KMg2BiTe [Pnma], start: r²SCAN | GW (G0W0@r2SCAN) | theoretical VBM–CBM gap 2.13 eV
BaAg2SiSe4 [P3121] | r2SCAN+rVV10 | formation energy per atom -0.91 eV/atom
Th4Os3 [I-43d], (100) surface | r2SCAN (remark: perhaps lowered by a distortion) | surface energy σ 1.31 J/m²
KNaBiS2 [P-1] | HSE06 | theoretical VBM–CBM gap 1.89 eV
Ti12Tl5C8 [P-6m2], (0001) surface | r2SCAN | r2SCAN molecular adsorption energy of H2O -0.13 eV
Hf4CdB6Bi [P3m1] | PBEsol | formation energy per atom -0.80 eV/atom
monoclinic nickel diphosphide, no spin | r2SCAN | mass density 4.54 g cm⁻³ | crystal binding energy relative to isolated atoms 4.22 eV/atom [expt.: NiP2 (C2/c): density 4.576 g/cm³ (x-ray)]
AlIrBr6 [C2] | r2SCAN+rVV10 | V/N 26.5 Å³ per atom
Zr3TeO8 [P1], (-111) surface | r2SCAN | surface energy σ 0.87 J/m²
Li2MgZrO4 [I-4m2], neutral missing O atom, O-rich | r2SCAN | defect formation enthalpy ΔH_f 7.23 eV
Ni3PdPt6B [Cmcm] | r2SCAN | V/N 13.6 Å³ per atom
BaHf3V8O24 [P-1], element: V | PBEsol+U+V | average Hubbard interaction ⟨U⟩ by the linear-response (LR) method 6.48 eV | linear-response inter-site V averaged over the ligands 1.39 eV | PBEsol+U+V d-orbital weight at the VBM 38 %